First-principles data

the gas-phase reaction HfCl4 → HfCl3 + Cl was studied in PBE0-D3(BJ), where its Hf-Cl bond length to the leaving ligand in the reactant equals 2.302 Å, its overall Wiberg-Mayer bond order between the leaving ligand and the rest of the complex equals 1.08, its relaxed force constant of the bond that breaks equals 263 N/m, its total Bader charge of the departing ligand in the reactant complex equals -0.61 e and its electronic dissociation energy to unrelaxed fragments equals 531 kJ/mol. Al on Si's site next to S on Si's site in diamond cubic Si [Fd-3m] (charge 0, spin 1/2, about Cs symmetry, nucleus: Si with 4 Si at 2.35 to 2.36 Å, 5.78 Å from the atom with the most spin) was studied in DD-PBE0 on HSE06 geometries (remark: the isotropic part lacks core polarization), where its ²⁹Si isotropic hf coupling (Axx + Ayy + Azz)/3 equals -27.7 MHz and its b(²⁹Si) (A∥ = a + 2b) equals -1.26 MHz. Within LC-ωPBE-D3(BJ)/SMD//B3LYP-D4, the aqueous oxidation of the Si-Si bond of Si(SiH3)2(OH)-SiH3 (a cluster model of silicon) by H2O2 with F⁻ (3 further explicit waters, etchant at 1 mol/L, its parts already together, an alternative to the lowest path found, multistep oxidation) (remark: this method missed its lab check) is found to have a Gibbs free energy of activation ΔG‡ at 25 °C for the greatest climb from the reactants or any previously reached minimum of 108.8 kJ/mol. the dissociation of Sc(CH3CH(CH2)CH3)Br2* into ScBr2* and CH3CH(CH2)CH3* on Al/Sc-terminated Al3Sc(111) was studied in RPBE//rev-vdW-DF2, where its forward activation barrier from the adsorbed reactant equals 0.52 eV. Within r2SCAN+rVV10//rev-vdW-DF2, SiF3N(CH3)2* → N(CH3)2* + SiF3* on Si-terminated TaSi2(10-12) (remark: not checked against measurements) is found to have a reaction energy for separately adsorbed reactants and products of -0.70 eV. An O atom (of a hydroxyl; neighbours In at 2.18 Å (which has 6 O), In at 2.18 Å (5 O), In at 2.57 Å (6 O); H at 0.970 Å; 0.97 Å from the defect) at interstitial H (charge +1; as a hydroxyl; nearest metals In at 2.6 Å, In at 2.6 Å, In at 2.8 Å, In at 2.8 Å and In at 3.5 Å) in non-crystalline In2O3 (1 eV broadening, energies calibrated against the measured ZnO peak) was studied in r2SCAN with a full core hole (remark: such values missed their lab check; a learned potential made the glass), where its photon energy at which the O K-edge absorption cross section first reaches 0.25 Mb equals 533.47 eV, its centroid energy of the O K-edge absorption spectrum between 528 and 548 eV equals 538.81 eV, its O K-edge XANES peak energy (peak 1 of 2) equals 536.2 eV and its E_peak (O K-edge XAS, 2nd of 2 peaks) equals 540.3 eV. Within harmonic transition-state theory on optB88-vdW//rev-vdW-DF2, the decomposition of surface-bound CH2CO to surface-bound CHCO and hydrogen adatom on Ru(10-11) (remark: the same calculation in rev-vdW-DF2 missed its lab check on barriers) is found to have a log10(kf/s⁻¹) at 200 °C of 7.9, a log10(kf/s⁻¹) at 300 °C of 8.9, a log10(kf/s⁻¹) at 400 °C of 9.5, a log10 of the backward rate constant in site⁻¹ s⁻¹ at 300 °C and unit coverages of 6.6 and a log₁₀ of the surface reaction probability per collision from the gas phase at 300 °C of 0.0. the MoOBr4 adsorbate on a Mo/Si-terminated (110) slab of tetragonal MoSi2 was studied in rev-vdW-DF2, where its d(Mo_ads–Si_surf), shortest equals 2.56 Å, its shortest bond from adsorbate Mo to surface Mo equals 2.92 Å, its d(Br_ads–Mo_surf), shortest equals 2.60 Å, its d(Br_ads–Si_surf), shortest equals 2.88 Å, its d(O_ads–Mo_surf), shortest equals 2.02 Å and its longest Mo-Br bond length in the adsorbate equals 2.71 Å. I⁻ production by DEA to gas-phase CoOI2 with CoOI as the neutral fragment was studied in PBE0-D3(BJ)//ωB97X-D3(BJ) (remark: not checked against measurements; a ground state's spin is unsure; an electronic state is unsure), where its thermodynamic threshold energy at 0 K equals -2.15 eV. A full inhibitor layer of benzaldehyde (bound by benzaldehyde → benzaldehyde*) on OH-terminated amorphous HfO2 (6.7 OH nm⁻²) (1.19 nm² supercell, coverage of 0.8 molecules/nm²) was studied in transition-state theory on rev-vdW-DF2//r2SCAN+rVV10 (remark: r2SCAN+rVV10 missed its lab check on layers' densities and losses; one more molecule would fit; one patch of a glass that a learned potential made; this layer may not form), where its log10[k_des,mol (s⁻¹)] at 150 °C equals 6.1, its log10[k_des,mol (s⁻¹)] at 250 °C equals 8.4, its log10[k_des,mol (s⁻¹)] at 350 °C equals 9.9 and its log10[k_des,mol (s⁻¹)] at 450 °C equals 11.0. The reaction Mo(C6H6)2 → Mo(C6H6)* + C6H6 at a full inhibitor layer of acetylacetone (enol) (bound by Hacac + OH* → C5H7O2* + H2O; 3.6 per nm²), less one molecule per cell, on OH-terminated amorphous Al2O3 (7.2 OH nm⁻²) (1.11 nm² surface unit cell) was studied in rev-vdW-DF2//r2SCAN+rVV10 (remark: not checked against measurements; a lower path may exist; a structure isn't fully relaxed; from a constrained structure, not a true saddle; one patch of a glass that a learned potential made; the constraint may raise the top; the slab has a lower form; the true top may be higher), where its saddle-point energy relative to the isolated reactants equals 2.03 eV and its TS energy on the inhibited surface relative to that on the uninhibited surface, each at its best site equals 0.97 eV. Within r2SCAN+rVV10, normal Ga-O bond near the interface of a-HfO2 on a-InGa3Zn2O8 (2.2 Å into the amorphous InGa3Zn2O8 from interface 1, total charge 0, reaction: Ga-O + H2O → Ga-OH + H-O) (remark: one path at one site in one model; may include a change elsewhere in the stack; not checked against measurements) is found to have a forward energy barrier of 0.54 eV, a backward barrier of 0.53 eV and a ΔE = E_final − E_initial of 0.01 eV. H_i in a-In-Ga-Zn-O (In:Ga:Zn = 1:3:2) (168-atom cell, configuration 3) was studied in r2SCAN (remark: a learned potential made the glass; not checked against measurements; the RPA puts such levels lower in energy), where its position of the (+1/-1) defect level below the bottom of the conduction band (energetically most favourable site for each charge, hydride centres only at -1) equals -1.05 eV and its +1/-1 transition level depth below the conduction band edge, from the global-minimum site of each charge state equals -0.80 eV. Within r2SCAN+rVV10, a 3-layer stack of BN in Ab Ca Ac stacking (registry given bottom first, anions in caps) (remark: not checked against measurements) is found to have a site-averaged electrostatic potential difference φ_2 − φ_1 (layers indexed bottom to top) of -92.5 mV, a transferred electron density Δn from layer 1 (lower) to layer 2 (upper) of 2.95 ×10¹² cm⁻², a site-averaged electrostatic potential difference φ_3 − φ_2 (layers indexed bottom to top) of -24.7 mV and a transferred electron density Δn from layer 2 (lower) to layer 3 (upper) of 0.14 ×10¹² cm⁻². Within transition-state theory on r2SCAN+rVV10, bis(ethylbenzene)molybdenum adsorbed on clean W(110) surface (1.13 nm² surface unit cell) (remark: a lower, reacted state exists; a structure isn't fully relaxed; crowded by its periodic images; the adsorbed molecule has a nearly broken bond) is found to have an Arrhenius activation energy Ea,des for desorption of the intact molecule, T = 250 °C of 4.79 eV, a log10(A_des / s⁻¹) for molecular desorption at 250 °C of 18.0, a log10[k_des,mol (s⁻¹)] at 150 °C of -39.1, a log10[k_des,mol (s⁻¹)] at 250 °C of -28.1, a log10[k_des,mol (s⁻¹)] at 350 °C of -20.8 and a log10[k_des,mol (s⁻¹)] at 450 °C of -15.5. Within HISS, an As3≡Ga• dangling bond near the HfO2/GaAs(110) interface (0.9 Å below interface 1 on the GaAs side, top HfO2/GaAs(110) interface) (remark: one site in one model; the same calculation in HSE06 failed its lab check on Si and SiC) is found to have an effective correlation energy U_eff at charge state 0 of 0.14 eV.